Calculated properties

formula  space group  functional  CBM effective mass [m_0]
FrAuSe₂  P4/mbm  r2SCAN+rVV10  0.58
SrCr₂PaO₈  I-4m2  r2SCAN+U  2.80
Fr₂NaScCl₆  Fm-3m  r2SCAN+rVV10  4.30
BaAgCrTe3  P21/m  r2SCAN+rVV10  0.88
RbCaZnBr5  C2/c  r2SCAN+rVV10  0.42
AuInS₂  P2₁  r2SCAN+rVV10  0.52
CaMnMo₂O₈  I-4m2  r2SCAN+U  1.60
Sn₅Se₄  P2₁/c  r2SCAN+rVV10  0.37
Rb2Ag2SnCl6  C2/m  r2SCAN+rVV10  0.59
MgCd2NpO6  P21/c  DFT (r2SCAN)  10.00
full-Heusler Fe₂TaAl  -  DFT (r2SCAN)  1.20
Péligot's salt (potassium chlorochromate)  -  DFT (r2SCAN)  12.00
BaBiZnF₇  P2₁/c  DFT (r2SCAN)  2.40
scandium(III) selenide (Sc₂Se₃)  R-3m  r2SCAN+rVV10  0.69
Cs2CaH4  I4/mmm  DFT (r2SCAN)  0.71
Li₄FeW₂SbO₁₂  P1  r2SCAN+U  0.90
CaZrTi₂O₇  P-1  DFT (r2SCAN)  8.00
C₂H₄N₄O₃S  P2₁/c  r2SCAN+rVV10  1.60
Ba₂CuF₆  C2/m  DFT (r2SCAN)  40.00
Ce₃Si₆N₁₁  P4bm  DFT (r2SCAN)  20.00
C₁₆H₁₄Cl₂Mo₂N₆O₅  P-1  r2SCAN+rVV10  11.00
InGaS₃  P6₁  DFT (r2SCAN)  0.27
Sn₅O₂(PO₄)₂  P-1  DFT (r2SCAN)  0.94
RbCu2AuS2  C2/m  r2SCAN+rVV10  0.46